Simulation summary

CeYCo6B4 [P6/mmm], -3% biaxial strain in the (0001) plane
functional: DFT (PBEsol)
volume: 10.3 Å³/atom

tetragonal MoNiSi2 [P4/mmm, No. 123]
functional: DFT (PBE)
density of states within about 0.2 eV of the Fermi level: 0.367 states/eV per atom
mean Fermi velocity: 5.109 10⁵ m/s

NaCl-type LiH, uniaxial [110] strain of +3%
functional: GW (G0W0@PBE)
computed band gap: 4.65 eV

WMoSe4, sheet
functional: PBE+SOC
electron affinity: 3.82 eV

monoclinic NaFeO2 [C2/m, No. 12], (001) biaxial strain, ε = +1%
functional: DFT (PBEsol)
lattice constant a: 5.383 Å
lattice constant c: 5.568 Å
density: 4.366 g/cm³
strain normal to the (001) plane: -0.605 %
experiment: unstrained NaFeO2 (phase not stated): density 4.05 g/cm³

trigonal ordered Ga0.5Al0.5N [P3m1, No. 156], (11-20) biaxial strain, ε = +1.5%
functional: DFT (LDA)
mean electron effective mass: 0.24 m_e

orthorhombic NbTiO4 [Cmmm, No. 65]
functional: DFT (r2SCAN)
density of states within about 0.2 eV of the Fermi level: 0.560 states/eV per atom

L12-ordered Fe3Pt
functional: DFT (PBEsol)
remark: without LO-TO splitting
highest zone-center phonon frequency: 283 cm-1

orthorhombic Fe2PtPd [Cmmm, No. 65]
functional: EAM (force field)
volume: 13.0 Å³/atom

tetragonal RbFe2Bi2 [I4/mmm, No. 139], ferromagnetic (001) sheets with alternating magnetization
functional: DFT (r2SCAN)
remark: doubtful: it includes the strain energy of another functional's geometry
energy relative to the ferromagnetic start: 5.22 meV per Fe atom

PtSi [Pnma], on the lattice of NiSi
functional: DFT (r2SCAN)
computed band gap: 0.00 eV
experiment: unstrained PtSi (B31, Pnma): band gap 0 eV (a metal, no gap)

orthorhombic CuBiO2 [Immm, No. 71], (010) biaxial strain, ε = -0.75%
functional: LAK
computed smallest direct gap: 1.054 eV

monoclinic Au10NiPb3O12 [C2, No. 5]
functional: PBE+U
net magnetic moment: 0.08 μB/atom

hexagonal NaCuSn [P63/mmc, No. 194]
functional: DFT (PBE)
lattice constant a: 4.728 Å
lattice constant c: 6.295 Å
density: 5.595 g/cm³
mean distance to the nearest neighbour: 2.869 Å

orthorhombic ScBa2Au3O7 [Pmmm, No. 47], at 8 GPa
functional: PET-OMat-S (machine-learned potential)
volume: 15.0 Å³/atom

Mg3ZnO4 [Cmmm]
functional: revPBE
remark: doubtful: it includes the strain energy of another functional's geometry
formation energy: -2.17 eV/atom